Computed values

La3PdSn3Ge2 (space group P-62m), (10-10) surface plane, 6.6 Å film | r2SCAN | average nearest-neighbour interatomic distance: 2.883 Å | slab thickness between the outermost nuclei: 5.101 Å | minimum interatomic distance: 2.736 Å